K$_2$MgCl$_2$I$_2$ (I4/mmm), neutral potassium monovacancy, 35-atom supercell, referenced to the pure elements by MACE-MPA-0 (machine-learned potential) → defect formation energy 2.54 eV
La$_6$SiP$_2$S$_3$ (C2/m), neutral silicon on the phosphorus site, 36-atom supercell, referenced to the pure elements by r2SCAN meta-GGA → defect formation energy 2.30 eV
CaLaIr (Pnma), neutral iridium monovacancy, 24-atom supercell, referenced to the pure elements by DFT (PBEsol) → defect formation energy 1.65 eV
Cr$_3$GaC$_2$ (P6$_3$/mmc), neutral gallium on the chromium site (6-fold site), 48-atom supercell, referenced to the pure elements by r2SCAN+rVV10 → defect formation energy 2.61 eV
Ti2V8GeSi5 (P1), neutral Ti vacancy, 32-atom cell, from the pure elements by DFT (PBEsol) (remark: doubtful: it relaxed to a cell whose proportions differ from the given one's by over 8%) → defect formation energy 1.78 eV
Nb$_2$CuC MAX phase, neutral niobium monovacancy, 32-atom supercell, referenced to the pure elements by r2SCAN meta-GGA → defect formation energy 3.50 eV
Ti$_2$PtNiSi$_2$ (R3m), neutral platinum on the titanium site (10-fold site), 24-atom supercell, referenced to the pure elements by DFT (PBEsol) → defect formation energy 3.51 eV
MgIn2VO6 (R3), neutral Mg-on-In antisite (site 2 of 2), 40-atom cell, from the pure elements by BLYP (remark: doubtful: it includes the strain energy of another functional's geometry) → defect formation energy -3.46 eV
PbSnSSe (P2/m), neutral lead monovacancy (next to 4 S and 2 Se), 32-atom supercell, referenced to the pure elements by r2SCAN meta-GGA (remark: doubtful) → defect formation energy 1.18 eV
Sr$_4$Zn (I4/mmm), neutral strontium monovacancy (13-fold site), Zn-rich limit, 25-atom supercell by DFT (PBEsol) → defect formation energy 1.19 eV
Ga7AlAs2Sb6 (Cm), neutral Ga vacancy (site 4 of 5), 32-atom cell, from the pure elements by HSE06 hybrid DFT (remark: doubtful: it includes the strain energy of another functional's geometry) → defect formation energy 2.81 eV
Ge$_2$Sb$_4$S$_3$Te$_5$ (Cm), neutral sulfur on the antimony site (next to 3 S and 3 Te), 42-atom supercell, referenced to the pure elements by DFT-LDA (remark: doubtful: it includes the strain energy of another functional's geometry) → defect formation energy 1.54 eV
Mn2Rh3Ge (P-3m1), neutral Rh-on-Ge antisite, 36-atom cell, from the pure elements by HSE06 hybrid DFT (remark: doubtful: it includes the strain energy of another functional's geometry) → defect formation energy 3.15 eV
Ba3Hf2MnO9 (P-3m1), neutral Cu interstitial, 30-atom cell, from the pure elements by DFT (PBEsol) → defect formation energy 4.37 eV
TaSn$_3$S$_2$Se$_6$ (P3m1), neutral sulfur monovacancy (next to 3 Ta), 36-atom supercell, referenced to the pure elements by SCAN+rVV10 (remark: doubtful: it includes the strain energy of another functional's geometry) → defect formation energy 2.62 eV
TaNbMo2S8 (Pmm2), neutral Ta-on-Mo antisite (site 2 of 2), 24-atom cell, from the pure elements by rev-vdW-DF2 (remark: doubtful: it includes the strain energy of another functional's geometry) → defect formation energy -0.92 eV